Compound, System, Theory, Remark, Axial ⁹¹Zr hyperfine coupling b (A∥ = a + 2b) [MHz]
baddeleyite (ZrO2), "H_i center, charge 0, spin 1/2, about C1 symmetry, nucleus: Zr with 7 O at 2.05 to 2.29 Å, 3.32 Å from the atom with the most spin", r²SCAN on HSE06 geometries, "hardly checked against measurements for such a metal; this charge is never the stable one; the orbital term is left out, and may be large; the isotropic part lacks core polarization; in a test radical the isotropic part was over 25% off the all-electron value", -1.51